First-principles data

Formula & Space group & Method & Result \\
\hline
InAu2Tb & Fm-3m, no. 225 & LDA (VWN) & near-Fermi-level density of states (DOS, window half-width ≈ 0.2 eV) 2.659 states/eV per atom; average Fermi velocity 1.469 10⁵ m/s; spin polarization near the Fermi level -81.86 %; largest atomic spin magnetic moment 5.828 μB \\
In2Li2RbCs3F12 & R3m, no. 160 & GGA-PBEsol & CBM effective mass 0.65 m_0 \\